PBEsol+SOC run on BaCrSeO6 (space group C2), neutral Cu in an interstitial position (Cu(i)), periodic cell with 27 atoms finished: total magnetic moment per cell = 7.001 μB, highest spin moment of any atom = 2.631 μB, magnitude of the largest atomic orbital magnetic moment = 0.041 μB
r2SCAN+D3(BJ) run on MgCdZn2O4 (space group P-42m), neutral missing Cd atom (v(Cd)), periodic cell with 32 atoms finished: total magnetic moment per cell = 2 μB, highest spin moment of any atom = 0.328 μB
r2SCAN meta-GGA run on CdZn3Sn2O8 (space group R-3m), neutral antisite Cd on the Sn sublattice (Cd(Sn)), periodic cell with 28 atoms finished: total magnetic moment per cell = 2 μB, highest spin moment of any atom = 0.401 μB
RS-DDH run on Sr3SiO (space group Imma), Sb on the Si site (Sb(Si)), substitution level 1/8 (remark: doubtful) finished: total magnetic moment per cell = 1 μB
r2SCAN+D3(BJ) run on zinc monoxide (space group R3m), neutral missing Zn atom (v(Zn)) (site 2 of 3), periodic cell with 24 atoms finished: total magnetic moment per cell = 1.918 μB, highest spin moment of any atom = 0.385 μB
r2SCAN meta-GGA run on Zr2TiGeO8 (space group Cmmm), P on the O site (P(O)) (next to 1 Ge and 2 Zr), substitution level 1/32 finished: total magnetic moment per cell = 1 μB, highest spin moment of any atom = 0.418 μB
r2SCAN+D3(BJ) run on LiScTi2O6 (space group R3), neutral antisite Sc on the Li sublattice (Sc(Li)), periodic cell with 40 atoms finished: total magnetic moment per cell = 2 μB, highest spin moment of any atom = 0.272 μB
DFT (PBEsol) run on ScAgTiS4 (space group Imma), Sb on the Ti site (Sb(Ti)), substitution level 1/4 (remark: doubtful) finished: total magnetic moment per cell = 0.204 μB, highest spin moment of any atom = 0.035 μB
r2SCAN meta-GGA run on KAuCl2 (space group P6_3/mmc), Te on the Cl site (Te(Cl)), substitution level 1/16 finished: total magnetic moment per cell = 1.001 μB, highest spin moment of any atom = 0.416 μB
r2SCAN meta-GGA run on NiCu5Al4 (space group P3m1), In on the Al site (In(Al)) (site 2 of 4), with 25% indium (remark: doubtful) finished: total magnetic moment per cell = 0.495 μB, highest spin moment of any atom = 0.524 μB
DFT (PBEsol) run on CoCu3Al5 (space group C2), Pb on the Al site (Pb(Al)) (next to 4 Cu), substitution level 1/20 (remark: doubtful) finished: total magnetic moment per cell = 3.73 μB
WC run on La2FeSnO6 (space group R-3), Y on the La site (Y(La)), substitution level 1/6 (remark: not the ground state) finished: total magnetic moment per cell = 12 μB, highest spin moment of any atom = 3.587 μB
DFT (PBEsol) run on Ta5Mo4Fe (space group P4/mmm), neutral antisite Ta on the Fe sublattice (Ta(Fe)), periodic cell with 40 atoms (remark: doubtful) finished: total magnetic moment per cell = 0.809 μB
SCAN run on monazite-type bismuth orthophosphate, Ge on the P site (Ge(P)), substitution level 1/4 finished: total magnetic moment per cell = 0.929 μB, highest spin moment of any atom = 0.166 μB
vdW-DF-cx run on thortveitite (Sc2Si2O7) (space group C2/m), Pd substituting for Sc, 1 in 8 finished: total magnetic moment per cell = 1 μB, highest spin moment of any atom = 0.585 μB
vdW-DF-C09 run on hexagonal dilithium peroxide, Zn on the Li site (Zn(Li)) (site 1 of 2), substitution level 1/36 (remark: doubtful: the moment doesn't fit the electron count, so bands are partly filled on this k-mesh) finished: total magnetic moment per cell = 0.883 μB, highest spin moment of any atom = 0.062 μB
HSE06 hybrid DFT run on Li4SrAs2 (space group R-3m), Si substituting for As, 1 in 14 (remark: doubtful) finished: total magnetic moment per cell = 0.000 μB, highest spin moment of any atom = 0.000 μB
HSE06 hybrid DFT run on MgFeCo3O8 (space group R-3m), neutral missing O atom (v(O)) (3-fold site), periodic cell with 26 atoms finished: total magnetic moment per cell = 7.161 μB, highest spin moment of any atom = 3.918 μB
WC run on magnesium fluorotitanate (space group R-3), Sb on the Ti site (Sb(Ti)), substitution level 1/4 finished: total magnetic moment per cell = 1 μB, highest spin moment of any atom = 0.294 μB
WC run on Cs2NiCl5 (space group I4mm), neutral Cl vacancy (site 2 of 2), 32-atom cell finished: total magnetic moment per cell = 5.047 μB, highest spin moment of any atom = 1.496 μB
PBEsol+SOC run on Sr2TeBr2 (space group P-3m1), Se on the Br site (Se(Br)), substitution level 1/12 finished: total magnetic moment per cell = 0.963 μB, highest spin moment of any atom = 0.320 μB, magnitude of the largest atomic orbital magnetic moment = 0.012 μB
r2SCAN+rVV10 run on tungsten(IV) selenide (space group P-6m2), Ta on the W site (Ta(W)) (site 1 of 3), substitution level 1/12 (remark: doubtful) finished: total magnetic moment per cell = 0.174 μB, highest spin moment of any atom = 0.038 μB
DFT-LDA run on Fe5Sn (space group P-3m1), neutral antisite Sn on the Fe sublattice (Sn(Fe)) (next to 8 Fe and 3 Sn), periodic cell with 36 atoms (remark: doubtful) finished: total magnetic moment per cell = 59.99 μB
DFT (PBEsol) run on YLu2TaO7 (space group Cmcm), neutral missing Y atom (v(Y)), periodic cell with 44 atoms (remark: doubtful: the moment doesn't fit the electron count, so bands are partly filled on this k-mesh) finished: total magnetic moment per cell = 2.061 μB, highest spin moment of any atom = 0.348 μB